{"formula": "BaPt3", "sg": "C2/m", "case": "neutral Pt vacancy (site 2 of 3), 36-atom cell, Pt-rich", "xc": "r2SCAN meta-GGA", "defect formation energy [eV]": 0.52}
{"formula": "ZrCoGe", "sg": "Pnma", "case": "(010) surface, 3.9 Å film", "xc": "r2SCAN+rVV10", "surface formation energy [J/m²]": 2.37}
{"formula": "tetragonal HfZr4Zn(110) slab", "sg": "P4/mmm, No. 123", "case": "4.4 Å film", "xc": "BEEF-vdW", "work function Φ [eV]": 4.12}
{"formula": "orthorhombic CuNi3Al6", "sg": "Amm2, No. 38", "xc": "OFR2", "remark": "doubtful: the cell and its end members may not have kept one structure", "energy relative to the composition-weighted average of Ni2Al3 and Cu2Al3 in their I4/mmm forms [meV per atom]": 8.053}
{"formula": "YB6", "sg": "Pm-3m", "case": "Nb substituting for Y, 1 in 8", "xc": "HSE06 hybrid DFT", "density of electronic states g(E) within roughly 0.4 eV on either side of the Fermi level [states/eV per atom]": 0.115}
{"formula": "tetragonal V8Au(110) slab", "sg": "I4/mmm, No. 139", "case": "18.8 Å film", "xc": "r2SCAN+SOC", "density of electronic states g(E) within roughly 0.2 eV on either side of the Fermi level [states/eV per atom]": 1.145}
{"formula": "tetragonal La2AsSe", "sg": "P4/mmm, No. 123", "case": "neutral lanthanum vacancy (V_La) (next to 2 As and 4 Se), 32-atom cell", "xc": "DFT-LDA", "density of electronic states g(E) within roughly 0.4 eV on either side of the Fermi level [states/eV per atom]": 0.305}
{"formula": "tetragonal Sc5RhIn4(101) slab", "sg": "P4/mmm, No. 123", "case": "12.5 Å film", "xc": "HSE06 hybrid DFT", "remark": "doubtful: it includes the strain energy of another functional's geometry", "surface formation energy [J/m²]": 1.45}
{"formula": "Sn2Ge2S3Se5", "sg": "Pm", "case": "sheet, 1 layer", "xc": "HSEsol", "remark": "doubtful", "IP [eV]": 6.62}
{"formula": "tetragonal YCo4Sn2Ge4", "sg": "I-42m, No. 121", "xc": "HSE06 hybrid DFT", "remark": "doubtful: it includes the strain energy of another functional's geometry", "formation enthalpy [eV/atom]": -0.15}
{"formula": "hexagonal MnPdNi", "sg": "P-6m2, No. 187", "xc": "AM05", "density of electronic states g(E) within roughly 0.4 eV on either side of the Fermi level [states/eV per atom]": 1.043, "spin polarization near the Fermi level [%]": -2.16, "largest atomic spin magnetic moment [Bohr magnetons]": 3.575}
{"formula": "monoclinic Ge4Sb4S5Te5", "sg": "Cm, No. 8", "case": "arsenic on the sulfur site (As_S) (site 3 of 5), 10% As", "xc": "DFT-LDA", "calculated highest occupied to lowest unoccupied eigenvalue gap [eV]": 0.000}